{"formula": "rutile TiO₂ supercell (8 formula units) with 1 Sc and 1 V substituting for Ti atoms", "case": "lowest arrangement found, stress-free, space group P1, the ideal rutile cell's axes a ≤ b, single domain at 0 K and fixed strain", "xc": "LDA", "remark": "the same calculation in r2SCAN+rVV10 missed its lab check; the cell is polar, so this may be a frozen ferroelectric's response; undoped rutile TiO2 comes out much too soft", "effective dielectric constant along the c axis over a ±1 MV/cm field range": 78.3, "field-induced polarization at 1 MV/cm along c (stiffer field polarity) [μC/cm2]": 6.79, "stored energy density at 1 MV/cm along c (stiffer field polarity) [J/cm³]": 3.37, "polarization change ΔP from 0 to 1 MV/cm along the softer of the ±c directions [μC/cm2]": 6.90, "energy storage density at 1 MV/cm in the softer direction along the c axis [J/cm³]": 3.44}
{"formula": "substitutional Si on the Ni site 1.6 Å beneath the Ni/Si-terminated (010) surface of NiSi", "case": "axes b < a < c", "xc": "rev-vdW-DF2", "remark": "this method missed its lab check on pure metals; metastable, as a structure with a displaced host atom lies lower", "E_sub (Si from Si(s), Ni to FM Ni(s)) [eV]": 1.84, "segregation energy ΔE_seg referenced to a like site 5.0 Å beneath the surface (negative values favour this site) [eV]": -0.74}
{"formula": "formation of [MoO₃(H₃SiO₄)]⁻ from [MoO₂(H₃SiO₄)(OH)(H₂O)₂] in aqueous solution with release of 2 H₂O and one H⁺", "case": "ligand, in any protonation state: silicate", "xc": "ωB97M-V/C-PCM//B3LYP-D4 with no outer waters and a literature proton hydration energy", "remark": "the same calculation in ωB97M-V/SMD missed its lab check", "acid dissociation constant (pKa) at 25 °C": -1.4}
{"formula": "β-Si3N4(0001) with 6.0 NH2 and 6.0 NH per nm²", "case": "reaction N-H* + AlMe2Cl → N-AlMeCl* + CH4 (first ligand exchange), 1.50 nm² cell", "xc": "ωB97M-V//r2SCAN+rVV10 with a CCSD(T) cluster correction", "remark": "not checked against measurements", "pre-reaction adsorption energy, negative when bound [eV]": -1.79, "reaction energy from separated reactants to separated products [eV]": -1.41, "pre-desorption reaction energy, from separated reactants to adsorbed products [eV]": -1.59, "desorption energy of the gaseous product [eV]": 0.17}
{"formula": "layered hexagonal (held flat) GaN with Nd on 16.7% of the cation sites", "case": "stress-free, one quasi-random Ga40Nd8N48 cell", "xc": "r2SCAN+rVV10", "remark": "not checked against measurements", "a-axis length [Å]": 3.430, "c lattice parameter [Å]": 4.927}
{"formula": "bare W(110) surface", "case": "reaction [S]* + HfCl4 → Cl* + [S]HfCl3* at a full inhibitor layer of butanethiol (bound by BuSH → C4H9* + S* + ½ H2; 2.7 per nm²), 1.48 nm² cell", "xc": "r2SCAN+rVV10", "remark": "not checked against measurements", "reaction energy to the adsorbed products, relative to the separated reactants [eV]": -0.64, "reaction energy from the separated reactants to the separated products [eV]": 4.13}
{"formula": "Ta", "sg": "#229", "case": "H at a vacancy trap site, H next to 5 Ta", "xc": "r2SCAN", "partial charge on hydrogen from Bader analysis [e]": -0.59, "Bader atomic volume of hydrogen [Å^3]": 5.9}
{"formula": "gaseous Ti(NMe2)(OH)", "case": "name: (dimethylamido)(hydroxo)titanium", "xc": "ωB97M-V//ωB97X-D3(BJ)", "GS spin multiplicity": 3}